DFT results

Formula; Space group; System; Method; Remark; Result; expt.
tetragonal TiMoZn4; P4/mmm; -; GGA-PBEsol; -; phonon-limited resistivity at 300 K 19.0 μΩ cm; -
cubic NiCu4Sn; F-43m; -; GGA-PBEsol; -; bulk modulus 146 GPa; -
BaSr3In4N4; I4mm; -; PET-OMAD-S (machine-learned potential); -; "transverse speed of sound in a polycrystal 2.417 km/s; elastic Debye temperature 289.3 K"; -
cubic BaSrScSbO6; F-43m; -; DFT-LDA; -; formation energy -3.11 eV/atom; -
8H-ZnS; -; biaxially strained by -0.8% in the (11-20) plane; GW (G₀W₀@r²SCAN); -; theoretical smallest direct gap 3.650 eV; unstrained ZnS (8H, P63mc): band gap 3.83 eV
bronze-phase TiO2; -; [010] axis strained uniaxially by +1%; GGA-PBEsol; -; "lowest optical phonon at the zone centre (negative if imaginary) 109.0 cm⁻¹; mean electronic relative permittivity 6.090; long-wavelength refractive index (mean over directions) 2.468"; "unstrained TiO2 (anatase, I41/amd): refractive index 2.55 (powder); unstrained TiO2 (rutile, P42/mnm): electronic permittivity 7.37 (weighted mean over directions)"
MoCu; Pmmn; -; r²SCAN; -; volume 13.9 Å³/atom; -
orthorhombic Ru2PtAg; Pmmm; -; GGA-PBEsol; -; "density 14.43 g/cm³; mean distance to the nearest neighbour 2.631 Å; lattice constant a 2.677 Å; lattice constant b 3.960 Å; lattice constant c 5.482 Å; mean distance from the Pt site to its 12 nearest neighbours 2.714 Å"; -
hexagonal CeIr; P63/mmc; -; r²SCAN; -; "density of states within about 0.2 eV of the Fermi level 2.187 states/eV per atom; mean Fermi velocity 1.393 10⁵ m/s"; -
hexagonal ordered Ba0.75Sr0.25; P-6m2; -; HISS; -; theoretical band gap 0.00 eV; -
monoclinic MgHg3S2Te2; Pm; biaxially strained by +1.6% in the (001) plane; r²SCAN; -; volume 30.3 Å³/atom; -
orthorhombic Ti4Pt4Ge3Si; Amm2; -; rev-vdW-DF2; doubtful; mean electron effective mass 0.55 m_e; -
cubic NiGaSn; F-43m; -; GGA-PBEsol; -; bulk modulus 104 GPa; -
HfSiC2; P3m1; +1% uniaxial strain along [0001], other dimensions held; PBEsol+SOC; -; theoretical band gap 1.09 eV; -
rock-salt InN; Fm-3m; -0.5% uniaxial strain along [111]; r²SCAN; -; theoretical band gap 0.43 eV; unstrained InN (wurtzite, P63mc): band gap 0.7 eV (298 K, approximate)
alpha-PbO; P4/nmm; +3% uniaxial strain along [001], other dimensions held; DD-PBE0; -; theoretical band gap 2.15 eV; unstrained PbO (litharge (α, tetragonal), P4/nmm): band gap 1.9 eV
Ba2Bi2O2Se3; C2/m; -; DFT-LDA; -; mean electron effective mass 0.33 m_e; -
trigonal KNaCu2Se2; P-3m1; -; r²SCAN; -; theoretical band gap 0.55 eV; -
cubic RuRhInSn; F-43m; -; SOGGA11; -; "elastic constant C44 53.05 GPa; Poisson's ratio (Hill average) 0.367; longitudinal speed of sound in a polycrystal 4.463 km/s; transverse speed of sound in a polycrystal 2.045 km/s; elastic Debye temperature 265.9 K"; -
tetragonal zircon BiVO4; -; -; GGA-PBEsol; -; "mean electronic relative permittivity 5.794; long-wavelength refractive index (mean over directions) 2.407; birefringence (extraordinary less ordinary index) 0.364"; BiVO4 (phase not stated): refractive index 2.45 (at 670 nm, mean index)
cubic TiTa2Ru; F-43m; P = 9 GPa; HSE; without LO-TO splitting; highest zone-center phonon frequency 268 cm-1; -
monoclinic Y3Sb2Se; C2/m; -; HSE12s; -; theoretical band gap 0.00 eV; -
rhombohedral Ti2RhN; R-3m; -; BEEF-vdW; -; "density of states within about 0.2 eV of the Fermi level 0.849 states/eV per atom; mean Fermi velocity 2.815 10⁵ m/s; Drude plasma energy (mean over directions) 4.291 eV; Drude plasma energy (in the basal plane) 4.778 eV; Drude plasma energy (along c) 3.093 eV; resistivity times mean free path, ρλ (mean over directions) 8.591 10⁻¹⁶ Ω m²"; -
rock-salt ZrN; Fm-3m; biaxially strained by -2.4% in the (111) plane, cell otherwise fixed; AM05; -; lowest optical phonon at the zone centre (negative if imaginary) 545.3 cm⁻¹; -
trigonal Zr2RuVN4; P3m1; -; HSE; -; density of states within about 0.2 eV of the Fermi level 0.487 states/eV per atom; -
orthorhombic SrCaZnAs2; Cmc21; biaxially strained by +0.8% in the (100) plane; PET-OMAD-S (machine-learned potential); -; lowest optical phonon at the zone centre (negative if imaginary) 76.85 cm⁻¹; -
tetragonal Cu3Sc3SiSe8; P-4; biaxially strained by -3.6% in the (001) plane, cell otherwise fixed; r²SCAN+SOC; -; theoretical band gap 1.40 eV; -
monoclinic ordered InSe0.5S0.5; Cm; [010] axis strained uniaxially by -1%; MACE-MPA-0+D3(BJ) (machine-learned potential); -; volume 24.8 Å³/atom; -
VSe; P63/mmc; -0.8% biaxial strain in the (0001) plane; r²SCAN; not the ground state; theoretical band gap 0.00 eV; -
tetragonal RbKAu4P2; I-4; -; GGA-PBEsol; -; theoretical band gap 0.61 eV; -
beta-Mg2P2O7; -; -; GGA-PBEsol; -; theoretical band gap 5.43 eV; -
cubic RhRu; Pm-3m; -; MACE-MPA-0 (machine-learned potential); -; formation energy 0.51 eV/atom; -